Task: estimate the r2SCAN meta-GGA result for Yb₅Au₃ [I4/mcm, no. 140].
Answer: average Yb Bader charge 1.16 e and average Au Bader charge -1.94 e

Task: estimate the r²SCAN+rVV10 result for NaBaInTe₃ [P2₁/m, no. 11].
Answer: average Na Bader charge 0.85 e, average Ba Bader charge 1.42 e, average In Bader charge 0.78 e and average Te Bader charge -1.02 e